Simulation summary

HfIrRh2 (P4/mmm, No. 123)
functional: HSE06
remark: doubtful: it includes the strain energy of another functional's geometry
formation energy: -0.92 eV per atom

MgAl2GeN4 (I-42m, No. 121)
functional: LDA
computed smallest direct gap: 3.394 eV

Ta2Ru (P4/mmm, No. 123)
functional: r2SCAN
density of states within about 0.2 eV of the Fermi level: 0.763 states/eV per atom

Cu2ZnSiSe2Te2 (Fmm2), -1% uniaxial strain along [001]
functional: r2SCAN
lowest optical phonon at the zone centre (negative if imaginary): 56.35 cm⁻¹